BO [R-3m, #166] was studied in r²SCAN+D4, where its modulus of elasticity in shear equals 29 GPa and its E-modulus equals 72 GPa.
Ru3W [P-6m2, #187] was studied in r2SCAN, where its modulus of elasticity in shear equals 144 GPa and its E-modulus equals 377 GPa.
Within r2SCAN, AlCo4Fe2Pt9 [P4/mmm, #123] is found to have a modulus of elasticity in shear of 96 GPa and an E-modulus of 251 GPa.
Within r2SCAN, KO6PtRuSr [P21/m, #11] is found to have a modulus of elasticity in shear of 22 GPa and an E-modulus of 57 GPa.
Within r2SCAN, HfSi2Tc [Pbam, #55] is found to have a modulus of elasticity in shear of 104 GPa and an E-modulus of 264 GPa.
tetragonal BaO4W was studied in r2SCAN, where its modulus of elasticity in shear equals 26 GPa and its E-modulus equals 69 GPa.
Within r2SCAN, HfSb [P213, #198] is found to have a modulus of elasticity in shear of 61 GPa and an E-modulus of 155 GPa.
Within r2SCAN, Ca3O5Si [P4/ncc, #130] is found to have a modulus of elasticity in shear of 50 GPa and an E-modulus of 115 GPa. In the lab, Ca3O5Si (phase not stated) shows a Young's modulus of 135 GPa.
AlCo3NiSi3 [R3, #146] was studied in r2SCAN, where its modulus of elasticity in shear equals 123 GPa and its E-modulus equals 311 GPa.
CsNb4O10 [Cm, #8] was studied in r2SCAN, where its modulus of elasticity in shear equals 17 GPa and its E-modulus equals 44 GPa.
Within r2SCAN, Mn5Sc3Ti4O16 [P2/m] is found to have a modulus of elasticity in shear of 58 GPa and an E-modulus of 155 GPa.
Within r²SCAN+rVV10, N4SnZr2 [Fd-3m, #227] is found to have a modulus of elasticity in shear of 107 GPa and an E-modulus of 273 GPa.